We ran a mean-field microkinetic model on rev-vdW-DF2 (worse than guessing on published processes) on thermal ALD of Ru on Ru(0001) from Ru(cymene)(chd), then O2, then CH3OH (doses: 10 Pa for 2 s then 100 Pa for 10 s then 100 Pa for 10 s, with 5 s purges, chd: 1,3-cyclohexadiene, cymene: p-cymene) (remark: this model missed its lab check; the model has no sink for the precursor's carbon, so any that stays limits growth; rests on which adsorbates are assumed to crowd each other; the precursor may go on decomposing, so the real window may end far lower; the film may be impure) and found that its lower limit of the ALD temperature window (scanned from 50 to 400 °C) is 175 °C.
When thermal atomic layer deposition of rhodium from [Rh(C2H4)2(acac)] and O3 on the Rh(111) surface (doses: 10 Pa for 2 s then 100 Pa for 10 s, with 5 s purges, acac: acetylacetonate) is calculated with a mean-field microkinetic model on optB88-vdW//rev-vdW-DF2 (worse than guessing on published processes) (remark: this model missed its lab check; depends on steps whose barriers are unknown; the model has no sink for the precursor's carbon, so any that stays limits growth), the lower limit of the ALD temperature window (scanned from 50 to 400 °C) is 150 °C.
When thermal atomic layer deposition of iridium on the Ir(111) surface from CpIr(η4-C4H6) followed by H2O (doses: 10 Pa for 2 s then 100 Pa for 10 s, with 5 s purges) is calculated with a mean-field microkinetic model on r2SCAN+rVV10//rev-vdW-DF2 (worse than guessing on published processes) (remark: this model missed its lab check; the model has no sink for the precursor's carbon, so any that stays limits growth), the lower limit of the ALD temperature window (scanned from 50 to 400 °C) is 400 °C.